{"formula": "amorphous SiO2 with a surface F coverage of 4.1 nm⁻²", "case": "etch step (*O)SiF3 + CHF3(g) → *OCHF2 + SiF4(g) (CHF3 breaking the last Si-O back bond; once the site has reacted with 2 HF), initial coordination shell of the reacting Si: 3 F at 1.56, 1.57 and 1.57 Å plus 1 O at 1.60 Å, scissile bond 1.60 Å, supercell area 1.45 nm²", "xc": "HSE06-D3(BJ)//r²SCAN+rVV10", "remark": "r2SCAN+rVV10 missed its lab check on barriers; a lower path may exist; one patch of a glass that a learned potential made; one site of one small amorphous model; the surface is metastable, as it has a lower form", "activation energy from the adsorbed state [eV]": 3.33, "TS energy relative to isolated reactants [eV]": 3.08, "backward barrier from the surface-bound products [eV]": 3.20, "effective barrier (largest energy rise from an earlier to a later state along the pathway, including desorption) [eV]": 3.33}